First-principles data

When an O atom (bonded to 2 Ga and 1 Zn; 3.59 Å from the defect) at interstitial H (charge -1; as a hydroxyl; nearest metals Ga at 2.4 Å, Ga at 2.7 Å, Ga at 2.7 Å, In at 2.7 Å and In at 2.8 Å) in amorphous In-Ga-Zn oxide (In:Ga:Zn = 1:3:2) is calculated with r²SCAN (remark: such values missed their lab check; a learned potential made the glass; metals trap two of the electrons, and in HSE06 such forms are almost never as stable as charge +1), the C_Q (e²qQ/h) of ¹⁷O is 5.28 MHz and the η<sub>Q</sub> is 0.67.